Calculated properties

- tetragonal La5Ni2In [I4/mcm]: r²SCAN plasma frequency 2.15 eV, rms Fermi velocity 2.47 ×10⁵ m/s, resistivity times mean free path 28.2 ×10⁻¹⁶ Ω m², lowest plasma frequency 2.14 eV, highest plasma frequency 2.16 eV, resistivity times mean free path along best axis 27.6 ×10⁻¹⁶ Ω m²
- Cs2LiTlBr5 [Cmc21]: r²SCAN+rVV10 plasma frequency 1.62 eV, rms Fermi velocity 6.38 ×10⁵ m/s, resistivity times mean free path 120 ×10⁻¹⁶ Ω m², lowest plasma frequency 0.13 eV, highest plasma frequency 2.79 eV, resistivity times mean free path along best axis 40.6 ×10⁻¹⁶ Ω m²
- orthorhombic NbRu4Ga3 [Pmmm]: r²SCAN plasma frequency 4.35 eV, rms Fermi velocity 4.82 ×10⁵ m/s, resistivity times mean free path 13.3 ×10⁻¹⁶ Ω m², lowest plasma frequency 3.45 eV, highest plasma frequency 5.29 eV, resistivity times mean free path along best axis 9.55 ×10⁻¹⁶ Ω m²
- Ba3Bi2O [Cmcm]: r²SCAN+rVV10 plasma frequency 3.62 eV, rms Fermi velocity 9.72 ×10⁵ m/s, resistivity times mean free path 36.5 ×10⁻¹⁶ Ω m², lowest plasma frequency 0.19 eV, highest plasma frequency 5.08 eV, resistivity times mean free path along best axis 17.9 ×10⁻¹⁶ Ω m²